WCoNi4 in C2/m
functional: DFT (r2SCAN)
states at the Fermi level per eV per atom of its element (W 5d): 0.54
states at the Fermi level per eV per atom of its element (Co 3d): 0.86
states at the Fermi level per eV per atom of its element (Ni 3d): 0.49

IrMo2V5 in I4/mmm
functional: DFT (r2SCAN)
states at the Fermi level per eV per atom of its element (V 3d): 0.46
states at the Fermi level per eV per atom of its element (Mo 4d): 0.33
states at the Fermi level per eV per atom of its element (Ir 5d): 0.16

TcOs in P-6m2
functional: DFT (r2SCAN)
states at the Fermi level per eV per atom of its element (Tc 4d): 0.73
states at the Fermi level per eV per atom of its element (Os 5d): 0.52

GaFe4Ti in F-43m
functional: DFT (r2SCAN)
states at the Fermi level per eV per atom of its element (Ti 3d): 0.33
states at the Fermi level per eV per atom of its element (Fe 3d): 0.41
states at the Fermi level per eV per atom of its element (Ga 4s): 0.031
states at the Fermi level per eV per atom of its element (Ga 4p): 0.27